When Ni on Ti's site in anatase TiO2 [I41/amd] (charge +1, spin 1/2, about Cs symmetry, nucleus: Ti with 6 O at 1.93 to 1.98 Å, 5.55 Å from the atom with the most spin) is calculated with HSE06 (remark: hardly checked against measurements for such a metal; a lower, rearranged state exists), the principal ⁴⁷Ti hyperfine value (smallest in size) is 0.45 MHz, the principal ⁴⁷Ti hyperfine value (middle in size) is 0.49 MHz, the principal ⁴⁷Ti hyperfine value (largest in size) is 0.79 MHz and the core-polarization part of the isotropic ⁴⁷Ti hyperfine coupling is -0.10 MHz.
We ran rev-vdW-DF2 on the reaction SiH2OC(CH3)(CHC(CH3)(O))* → SiHOC(CH3)(CHC(CH3)(O))* + H* on Pt(111) (remark: the saddle is mainly another motion than the bond's breaking) and found that its Si-H distance in the transition state (breaking bond) is 1.53 Å, its magnitude of the transition state's imaginary frequency (rigid slab) is 155 cm-1, its net Bader charge on the adsorbate in the transition state is 0.55 e and its zero-point correction to the forward barrier is -0.05 eV.
When a single H2 molecule in an interstitial position in amorphous 1:2 In-Ga oxide (mean across sites adjacent to voids) is calculated with HISS (remark: a learned potential made the glass; not checked against measurements), the lowest single-hop barrier (charge 0, H2 moves to another place) is 0.91 eV.
When substitutional Ni on the W sublattice at the (211) twin boundary in C11b WSi2 (one solute per 0.85 nm² of boundary area) is calculated with RPBE (remark: not checked against measurements), the Rice-Wang change in the work of separation per solute atom (negative if embrittling) (solute at its most stable site on either fracture surface) is -1.57 eV.
We ran r2SCAN-D4/SMD//B3LYP-D4 with 12 explicit outer waters on the solution equilibrium [Mn(H2O)6]^2+ + C10H12N2O8^4- <=> [Mn(C10H12N2O8)(H2O)]^2- + 5 H2O (water as solvent) (ligand, in any protonation state: ethylenediaminetetraacetate) (remark: the same calculation in ωB97M-V/SMD missed its lab check; the method's mean absolute error on like measurements is 2.9 log units) and found that its log10 of the binding constant at 25 °C is 31.1.
When Ti at the Hf position complexed with Sc at the Hf position in HZO [Pc] (polar orthorhombic phase, Hf and Zr in alternate (001) planes, charge 0, spin 1/2, about C1 symmetry, nucleus: O with 1 Hf at 2.02 Å, 1 Zr at 2.13 Å and 1 Sc at 2.16 Å, 2.71 Å from the atom with the most spin) is calculated with DD-PBE0 on HSE06 geometries (remark: a lower, rearranged state exists; the sign means little, as η is near 1), the quadrupole coupling eQVzz/h of ¹⁷O is -0.80 MHz.
When SiH4* → SiH3* + H* over Si-terminated NiSi2(111) in the presence of 5.2 CH2CHCH2 per nm² (periodic surface cell of 1.15 square nanometres) is calculated with harmonic transition-state theory on rev-vdW-DF2 (remark: this method missed its lab check on clean surfaces' barriers; the surface itself rearranges; the layer has a lower arrangement that the search missed; the search may have missed a lower arrangement of the layer), the log10 of the forward rate constant in s⁻¹ (200 °C) is -4.1, the log10 of the forward rate constant in s⁻¹ (300 °C) is -1.6, the log10 of the forward rate constant in s⁻¹ (400 °C) is 0.1 and the log10 of the backward rate constant in s⁻¹ (300 °C, per site at unit coverages) is -3.6.
We ran optB88-vdW//rev-vdW-DF2 on the reaction Ir(EtCp)(chd)* → Ir(cyclo[CH2CHCHCHCHCH])(EtCp)* + H* on Ir(211) precovered with 7.7 NH per nm² (1.82 nm² cell, chd: 1,3-cyclohexadiene) (remark: the same calculation in rev-vdW-DF2 missed its lab check on clean surfaces' barriers; an adsorbate's ring lies on the surface, and has nearly left its metal) and found that its activation barrier from the adsorbed reactant is 0.78 eV.
When thermal ALD of CoSi2 on Co/Si-terminated CoSi2(110) using Co(CO)3(NO) and then SiH3N(CH3)2 (doses: 10 Pa for 2 s then 100 Pa for 10 s, with 5 s purges) is calculated with a mean-field microkinetic model on r2SCAN+rVV10//rev-vdW-DF2 (worse than guessing on published processes) (remark: this model missed its lab check; the model has no sink for the precursor's carbon, so any that stays limits growth; saturation is unsure, as dense layers rebuild the surface; no growth of CoSi2, with solid Si3N4 favoured; that may be false, as this functional puts deposition too far uphill), the net Co growth per cycle (100 °C) is 0.011 atoms/nm², the net Si growth per cycle (100 °C) is 0.00 atoms/nm², the net Co growth per cycle (200 °C) is 0.00 atoms/nm², the net Si growth per cycle (200 °C) is 0.00 atoms/nm², the net Co growth per cycle (300 °C) is 0.00 atoms/nm² and the net Si growth per cycle (300 °C) is 0.00 atoms/nm².
When Zn on Al's site next to Zn on Al's site in wurtzite AlN [P63mc] (charge -1, spin 1/2, about Cs symmetry, nucleus: N with 2 Al at 1.86 Å and 2 Zn at 2.03 to 2.10 Å, with the most spin) is calculated with HSE06, the isotropic ¹⁴N hyperfine coupling a is 15.8 MHz, the axial ¹⁴N hyperfine coupling b (A∥ = a + 2b) is 28.2 MHz, the quadrupole coupling eQVzz/h of ¹⁴N is 5.33 MHz, the field-gradient asymmetry η is 0.07, the net spin on the atom (in its Voronoi cell) is 0.588 electrons and the net s spin on the atom (in its PAW sphere) is 0.013 electrons.
We ran DD-r2SCAN + one-dimensional multiphonon theory with HSE06 coupling on Mn at the B position in c-boron nitride (M_tot = 3 μ_B at q = +1, M_tot = 4 μ_B at q = 0, metastable state at q = +1) (remark: the carrier changes its orbital on the way; from an extrapolated curve; such values missed their lab check badly, and real capture can be far faster) and found that its direct multiphonon capture cross-section at 300 K (hole capture at charge 0) is 4.9e-19 cm².
We ran r²SCAN on a Ga atom (neighbours O at 1.88, 1.94, 1.96 and 2.11 Å; H at 1.59 Å; nearest metal Ga at 2.88 Å; 1.59 Å from the defect) at an O vacancy holding one H (charge -1; as H on metal; the missing O was bonded to 3 Ga; nearest metals Ga at 1.5 Å, Ga at 1.7 Å, Ga at 2.0 Å, Ga at 3.1 Å and Ga at 3.3 Å) in amorphous Ga2O3 (remark: such values missed their lab check; a learned potential made the glass; metals trap two of the electrons) and found that its quadrupole coupling C_Q of ⁷¹Ga is -21.3 MHz and its field-gradient asymmetry η is 0.29.
We ran harmonic transition-state theory on r2SCAN+rVV10//rev-vdW-DF2 on the surface step MoCl5* + B* → MoCl4* + BCl* on an Mo(321) slab carrying 16.2 preadsorbed B atoms per nm² (periodic surface cell of 1.11 square nanometres) (remark: the same calculation in rev-vdW-DF2 missed its lab check on clean surfaces' barriers; it may split as it lands; the search may have missed a lower arrangement of the layer; may be too fast, as any rise to the separated fragments isn't counted) and found that its log10 of the forward rate constant in s⁻¹ (200 °C, per site at unit coverages) is 5.9, its log10 of the forward rate constant in s⁻¹ (300 °C, per site at unit coverages) is 7.2 and its log10 of the forward rate constant in s⁻¹ (400 °C, per site at unit coverages) is 8.1.
When Ni-doped Σ7 (111) twist grain boundary in fcc Cu (on Cu sites, solute coverage 0.86 atoms/nm²) is calculated with r²SCAN (remark: the solute's site lies off the boundary plane; the solute changed the boundary's structure), the shortest Ni-Cu distance is 2.47 Å, the Bader charge of the Ni solute is -0.08 e and the expansion normal to the boundary, relative to the clean one is -0.01 Å.
When the reaction W-O + H2 → W-H + H-O of one molecule with one W-O bond in amorphous WO3 (at one 1.7 Å bond picked for a low product, with the attacked W bonded to 4 O, and the leaving O to 1 W) is calculated with r2SCAN+rVV10 (remark: a learned potential made the glass; other bonds change too; its cells are open ones, with large voids; reducing the cations instead may be far more favourable; the attacked bond doesn't fully break), the zero-point correction to the reaction energy (from the free gas and the empty glass) is 0.22 eV.
We ran r2SCAN+rVV10 on the etch step (*Ge)Ge(OH)3 + H2O(g) + NH3(g) → *GeH + Ge(OH)4(g) + NH3(g) (H2O breaking the last Ge-Ge back bond, with NH3 as the proton's relay; once the site has reacted with 2 H2O) on H-terminated Ge(110) (one H per surface Ge atom) (lateral cell size: 1.36 nm²) (remark: may include the relief of strain in an etched pit) and found that its change in the cell's outward dipole (after the step, with any gaseous product gone, from the surface before the step) is -0.06 e Å.
When an O atom (bonded to 3 Ga; 2.39 Å from the defect) at an O vacancy holding two H (charge 0; as two H on metals; the missing O was bonded to 3 Ga; nearest metals Ga at 1.7 Å, Ga at 1.9 Å, Ga at 2.1 Å, Zn at 2.9 Å and Ga at 3.0 Å) in Ga-Zn-O in the amorphous phase (Ga:Zn at. ratio 5:1) is calculated with r²SCAN (remark: not checked against measurements; a learned potential made the glass; with the core hole its sign may differ), the initial-state O 1s binding-energy shift (relative to its element's mean in the defect-free film) is -0.32 eV and the initial-state O 1s binding-energy shift (relative to the same atom without the defect) is 0.17 eV.
We ran r2SCAN+rVV10 on the etch step (*Ge)(*Si)(*SiH)GeH + HF(g) → (*Ge)(*SiH)GeHF + *SiH (HF breaking the Ge-Si back bond) on dimerized Si0.5Ge0.5(100)-(2×1) with all dimer atoms singly capped by hydrogen (at the Ge initially bonded to H (1.54 Å), Si (2.40 Å), Si (2.46 Å) and Ge (2.44 Å), breaking its 2.40 Å bond, 1.22 nm² cell) (remark: this method missed its lab check on barriers; one random arrangement of the alloy) and found that its activation barrier (from the adsorbed state) is 1.86 eV, its transition-state energy (relative to the separated reactants) is 1.62 eV, its reverse barrier is 1.38 eV and its overall barrier (largest rise from any state to a later one) is 1.86 eV.
When an added C atom (bonded to 1 H at 1.14 Å and 3 Si at 1.93 to 1.95 Å; 2.7 Å into the Si0.75Ge0.25 from the Si0.75Ge0.25/SiO2 interface at the channel's upper face) at C on Si's site with added H (charge -1; 3.0 Å into the Si0.75Ge0.25 from the Si0.75Ge0.25/SiO2 interface at the channel's upper face) in a stack of HfO2/SiO2 on Si0.75Ge0.25(001) strained to Si is calculated with HSE06 (remark: one small model of the interface; the alloy is an ordered stand-in), the intrinsic-atomic-orbital (IAO) charge of C (ground state) is -0.88 e.
When a Si dangling bond (backed by three C) with added S near the interface of nitrided SiO2 on the polar faces of 4H-SiC (interface 1, nitrided SiO2 against the Si face ((0001)) of 4H-SiC, 0.7 Å into the 4H-SiC) is calculated with HISS (remark: one site in one model; the site was built around H, so may be tight; a lower structure may be missing; the passivant also bonds to other atoms; not checked against measurements), the binding energy (positive if bound) relative to a free S atom (charge +1 before and after) is 2.24 eV and the binding energy (positive if bound) relative to a free S atom (Fermi level at the VBM of 4H-SiC) is 2.24 eV.
When the reaction GaBr2* + F* + SiBr4(g) → GaBr3* + SiFBr3(g) at a top Ga atom (originally bonded to 3 N and 3 F) on GaN(0001):F (3 F per 4 top Ga) (in-plane supercell area: 1.40 nm2) is calculated with rev-vdW-DF2//r2SCAN+rVV10 (remark: not checked against measurements; a state may be metastable; the polar slab has an unscreened field), the reaction energy of the ligand's uptake is -0.97 eV.
We ran r²SCAN on Zr at the Mo(001)/TiN(001) coincidence interface (Mo replaced by a solute atom 1.2 Å from the interface, coverage one solute per 0.79 nm², 8 and 9 surface cells matched, relative rotation 45°, TiN strained -0.7% and -0.7%) (remark: not checked against measurements; an idealized interface, with no sites tried inside the TiN) and found that its segregation energy from a substitutional site in bulk Mo (negative if bound) is -0.71 eV.
When SiH3CH3* dissociation into SiH2CH3* and H* on Si-terminated Mo3Si(110) with 8.9 preadsorbed Cl atoms per nm² (periodic surface cell of 1.35 square nanometres) is calculated with harmonic transition-state theory on optB88-vdW//rev-vdW-DF2 (remark: the same calculation in rev-vdW-DF2 missed its lab check on clean surfaces' barriers; the layer rearranges into a higher form than its reference, and a lower one may exist; only an estimate, as no saddle converged), the log10 of the forward rate constant in s⁻¹ (200 °C) is -1.4, the log10 of the forward rate constant in s⁻¹ (300 °C) is 0.7, the log10 of the forward rate constant in s⁻¹ (400 °C) is 2.1, the log10 of the backward rate constant in s⁻¹ (300 °C, per site at unit coverages) is 9.3 and the log10 of the reaction probability per collision from the gas (300 °C, if the layer doesn't block it) is -12.0.
When Nb at the Hf position complexed with Al at the Hf position in monoclinic hafnium dioxide [P21/c] (charge state 0) is calculated with r²SCAN (remark: such values missed their lab check), the initial-state O 1s binding-energy shift from the perfect crystal (one atom 1.0 Å from the defect's centre) is 0.20 eV, the initial-state O 1s binding-energy shift from the perfect crystal (one atom 1.7 Å from the defect's centre) is -0.09 eV, the initial-state O 1s binding-energy shift from the perfect crystal (one atom 2.4 Å from the defect's centre) is -0.26 eV, the initial-state O 1s binding-energy shift from the perfect crystal (one atom 2.5 Å from the defect's centre) is 0.65 eV, the initial-state O 1s binding-energy shift from the perfect crystal (one atom 2.7 Å from the defect's centre) is -0.32 eV and the initial-state O 1s binding-energy shift from the perfect crystal (one atom 2.9 Å from the defect's centre, the lower in value of 2 sorts there) is -0.30 eV.
When a layer of atomic F on the Si/Ti-terminated C54-TiSi2(131) surface (axes a < b < c, 9.5 F atoms/nm²) is calculated with rev-vdW-DF2 (remark: this method missed its lab check on pure metals; metastable, as a structure with a displaced host atom lies lower), the mean adsorption energy per F atom (F taken from gaseous HF minus ½ H2, negative if exothermic) is -1.36 eV.
We ran r2SCAN+rVV10 on the band of the C-C stretch of CH3 bonded to C (mixed with the wag of SiH2 bonded to N and O; the lower in wavenumber of 2 such; 2 modes per cell) at the reacting site before the step O-H* + O-SiH2(NEt2)* → (O)2SiH2* + HNEt2 (earlier: SiH2(NEt2)2 binds at O-H and loses NEt2 as HNEt2) on amorphous InGaZnO4 with 6.9 OH per nm² (1.2 nm² cell) (remark: such values missed their lab check in r2SCAN+rVV10; one small patch, and a learned potential made the glass) and found that its harmonic wavenumber of the band's lowest mode is 929 cm-1, its harmonic wavenumber of the band's highest mode is 939 cm-1, its harmonic wavenumber (as seen by a field normal to the surface) is 933 cm-1 and its harmonic wavenumber (as seen by a field parallel to the surface) is 938 cm-1.
We ran PBEsol on HSE06 geometries on Si at the Zr position complexed with Si at the Zr position in monoclinic zirconium oxide [P21/c] (charge -1, spin 1/2, about C1 symmetry, nucleus: Si with 6 O at 1.78 to 1.87 Å, part of the defect, 3.31 Å from the atom with the most spin) (remark: this charge is never the stable one) and found that its net spin on the atom (in its Voronoi cell) is 0.014 electrons.
We ran rev-vdW-DF2 on the reaction HfCpCl3* → HfCpCl2* + Cl* on Si-terminated HfSi(210) (axes b < c < a) and found that its Hf-Cl distance in the transition state (breaking bond) is 3.20 Å, its magnitude of the transition state's imaginary frequency (rigid slab) is 73 cm-1, its net Bader charge on the adsorbate in the transition state is -0.81 e and its zero-point correction to the forward barrier is -0.03 eV.
We ran r²SCAN on the recoil ejection of AlH from the surface of aluminum (111) (clean starting surface, added hydrogen coverage 10.9 nm⁻²) (outward normal recoil of the whole AlH group, 3 Al-Al and 3 Al-H bonds to the surface, Al 1.58 Å below the highest atom, 0.83 nm² cell at 0 K) and found that its mean length of its Al-Al bonds to the surface (before the kick) is 2.98 Å, its mean length of its Al-H bonds to the surface (before the kick) is 1.66 Å, its Al-H bond length within the group (before the kick) is 1.58 Å, its total Bader charge of the group (before the kick) is 1.49 e, its Bader charge of the kicked Al (before the kick) is 2.18 e and its mean Bader charge of the Al bonded to it (before the kick) is 0.49 e.
We ran r²SCAN on a Zn atom (bonded to 4 O; 2.53 Å from the defect) at interstitial H (charge -1; as a hydroxyl; nearest metals In at 2.4 Å, Zn at 2.5 Å, Zn at 2.5 Å, In at 2.6 Å and Zn at 3.4 Å) in amorphous In-Zn oxide (In:Zn = 1:2) (remark: such values missed their lab check; a learned potential made the glass; it may ionize in a larger cell; metals trap two of the electrons, and in HSE06 such forms are almost never as stable as charge +1) and found that its quadrupole coupling C_Q of ⁶⁷Zn is 21.2 MHz and its field-gradient asymmetry η is 0.12.
When one Si atom on suspended monolayer hexagonal BN with a 21.8° tilt boundary composed of pentagon and heptagon rings that has B–B bonds (side-asymmetric relaxed defect, upper side defined by convention) is calculated with transition-state theory on r2SCAN+rVV10 (remark: not checked against measurements; bonds of the sheet break open; the atom probably desorbs more easily than it passes; rough, by a factor of ten or more; no tunnelling), the log10 of the rate of crossing the barrier through the sheet in s⁻¹ (from where it lands from above, 25 °C) is -24.6, the log10 of the prefactor for crossing the barrier through the sheet in s⁻¹ (from where it lands from above, 25 °C) is 11.9, the log10 of the rate of crossing the barrier through the sheet in s⁻¹ (from where it lands from above, 400 °C) is -4.1 and the log10 of the prefactor for crossing the barrier through the sheet in s⁻¹ (from where it lands from above, 400 °C) is 12.1.
We ran r²SCAN on an As–As bonded As dangling bond with two further Ga back-bonds, close to the Al2O3-on-As-terminated GaAs(001) interface (1.2 Å into the GaAs from interface 1, the upper As-terminated (001) face of GaAs against Al2O3, total charge 0, reaction: As• + HF → As-F + H) (remark: one path at one site in one model; the released atom ends up bonded, not free; an end point may not be fully relaxed; more than one step, with one saddle converged; not checked against measurements) and found that its reverse barrier is 0.98 eV.